First-principles data

| Formula | System | Method | Remark | ⟨M–OH⟩ bond length for surface OH shared by 3 metal centers [Å] | ⟨q$_{Bader}$⟩ of μ_3-OH at the surface [e] |
|---|---|---|---|---|---|
| a free-standing (0001) film of 4 cation layers cut from hexagonal (P-3m1) La2O3 | indexed on a 3.9 × 3.9 × 6.1 Å cell, 2×2 cell, with 3 HF taken up on each face per 53 Å² cell | r2SCAN+rVV10 | not checked against measurements; the film left that phase as it relaxed, and what it became depends on the search; the phase may yet survive in DFT | 2.65 | -0.78 |